First-principles data

Mo3As5 (C2/m)
functional: PET-MAD, harmonic, on a structure that the potential relaxed and DFT didn't
frequency of the softest zone-centre optic mode with a machine-learning interatomic potential (negative when imaginary): 70 1/cm
highest Γ-point phonon frequency without LO-TO splitting (machine-learning potential): 284 1/cm
minimum phonon frequency over cell-doubling q-points with a machine-learned interatomic potential (negative values denote imaginary frequencies): 41 1/cm
wavenumber of the largest imaginary mode from a machine-learned force field (written as negative, 0 if absent): 0 1/cm
highest phonon frequency from a machine-learned interatomic potential: 285 1/cm
average phonon frequency from a machine-learning interatomic potential: 181 1/cm